WOCl4 on Si-terminated tetragonal WSi2(112) in the presence of preadsorbed hydrogen (7.2 × 10¹⁴ atoms/cm²), lateral cell area: 1.24 nm²
functional: rev-vdW-DF2
remark: the layer rearranges into a higher form than its reference, and a lower one may exist
d(W_ads–Si_surf), shortest: 2.53 Å
shortest W(adsorbate)–W(surface) bond length: 3.38 Å
d(Cl_ads–Si_surf), shortest: 2.15 Å
d(O_ads–Si_surf), shortest: 1.77 Å
longest W-Cl bond length in the adsorbate: 2.81 Å
W–O bond distance in the adsorbate: 1.83 Å